KZnSb (P63/mmc), (11-20) surface plane, 6.7 Å thick
functional: DFT-HSE06
electron affinity: 2.9 eV

Ag2CdSiS4 (I-42m)
functional: PET-MAD-S 1.6 (machine-learned potential)
remark: without LO-TO splitting
highest zone-center phonon frequency: 494 cm-1

Hg3Mg6Se4S2Te3 (Cm)
functional: AK13
hole mass (harmonic mean over directions): 0.402 m_e

K2HgCl4 (C2/m), (001) surface plane, 6.9 Å thick
functional: DFT-HSE06
electron affinity: 2.4 eV

Cs2Fe2I5Br (Cm)
functional: DFT-r2SCAN
hole mass (harmonic mean over directions): 1.824 m_e
shear modulus (Hill average): 4.13 GPa
Young's modulus (Hill average): 10.69 GPa
highest zone-centre vibration of the computed cell: 274.4 cm⁻¹
largest spin moment on one atom: 3.494 μB
Poisson's ratio (Hill average): 0.293

Y2Co2Ga (P4/mbm), neutral yttrium monovacancy, 30-atom supercell
functional: DFT-HSE06
density of states within about 0.4 eV of the Fermi level: 0.484 states/eV per atom
spin polarisation near the Fermi level: -14.01 %
net spin moment of the cell: 16.16 μB
largest spin moment on one atom: 1.934 μB

MnPt2Se6, neutral selenium-on-platinum antisite defect in a sheet, 27-atom simulation cell, with respect to the elemental phases
functional: PET-OMat-S (machine-learned potential)
formation energy: 1.6 eV

Hf3Zr2Ti2N7 (C2/m), (100) surface plane, 9.8 Å thick
functional: r2SCAN+SOC
surface energy: 2.1 J/m2

YAlCO (P63mc), substitutional arsenic on the carbon site, 1 out of 8
functional: PET-OMat-S+D3(BJ) (machine-learned potential)
substitution energy: 0.1 eV

WMoSSe3, substitutional indium on the tungsten site in a sheet, 1 out of 6
functional: MS0
remark: doubtful: it includes the strain energy of another functional's geometry
substitution energy: 4.1 eV

Pt3GeBi5, film with its surfaces parallel to the (10-10) planes, approximately 11 Å thick, indexed in the ordered unit cell, with Sb on the outermost Bi sites
functional: DFT-r2SCAN
remark: doubtful
density of states within about 0.2 eV of the Fermi level: 0.513 states/eV per atom

Ag2CdGeS4 (Pna21), substitutional lead on the germanium site, 1 out of 4
functional: DD-RSH-CAM
computed widest gap near the Fermi level: 1.852 eV
computed gap between filled and empty levels: 1.852 eV
experimental value: undoped Ag2CdGeS4 (orthorhombic, Pna2_1, Pna21): band gap 2.32 eV

RbCa2Cl5 (Immm), (100) surface plane, 6.3 Å thick
functional: HSE12
computed band gap: 5.5 eV

MgAu5As (P4/mmm), neutral gold monovacancy (10-fold site), 28-atom simulation cell, with respect to the elemental phases
functional: mBEEF
remark: doubtful: it includes the strain energy of another functional's geometry
formation energy: 0.5 eV

2H ε-GaSe, substitutional titanium on the gallium site (site 1 of 2), 1 out of 16
functional: DFT-PBEsol
net spin moment of the cell: 1 μB
largest spin moment on one atom: 0.650 μB

Mg2SiO4 (Fd-3m), Mn substituting for Si, 1 in 8
functional: DFT-r2SCAN
net spin moment of the cell: 3 μB
largest spin moment on one atom: 2.563 μB

Ni2ZrGe2 (P4/nmm), (100) surface plane, 3.8 Å thick
functional: DFT-PBEsol
surface energy: 1.6 J/m2

ZrPS (P4/nmm), (100) surface, 7.1 Å film
functional: r2SCAN+SOC
ionization energy: 4.8 eV

RbInBiH (R3m), neutral bismuth-on-indium antisite defect, 32-atom simulation cell, with respect to the elemental phases
functional: SevenNet-0 (machine-learned potential)
formation energy: 0.3 eV

MgZn2Se3 (I-4m2), (100) surface plane, 8.1 Å thick
functional: DFT-PBEsol
computed smallest direct gap: 2.104 eV

Fr2PdBr6 (Fm-3m), (111) surface plane, 6.2 Å thick
functional: DFT-HSE06
surface energy: 0.1 J/m2

ScTeSe (Cmcm)
functional: DFT-PBEsol
density of states within about 0.4 eV of the Fermi level: 0.321 states/eV per atom
shear modulus (Hill average): 19.99 GPa
Young's modulus (Hill average): 52.37 GPa
Poisson's ratio (Hill average): 0.310

MgAgAs-type TiPtGe
functional: PBEsol+DMFT
largest lasting moment of a d shell in the paramagnet: 0.020 μB
largest instantaneous moment of a d shell: 1.574 μB

MgScNi (P-62m), (10-10) surface plane, 18.2 Å thick
functional: DFT-r2SCAN
density of states within about 0.2 eV of the Fermi level: 0.776 states/eV per atom